At the DFT-r2SCAN level, the zirconium ruthenium palladium antimonide Zr₂RuPdSb₂ (I4̄2d) shows a powder SHG coefficient of 31.9 pm/V, a max. d_SHG (all polarizations parallel) of 43.6 pm/V and a nonlinear optical Miller delta δM of 0.008 pm/V.